- YScN₂ (P4/mmm): PBE atomic volume 13.2 Å³ per atom
- NbTaCrC₃ (P3m1): MACE-MPA-0 (machine-learned potential) atomic volume 10.4 Å³ per atom
- AlGa₅P₃As₃ (Pmm2), uniaxially strained by +2% along [001]: PBEsol computed direct gap Eg,dir 1.148 eV
- ordered HgS₀.₅Se₀.₅ (Pmn2₁): PBEsol atomic volume 27.2 Å³ per atom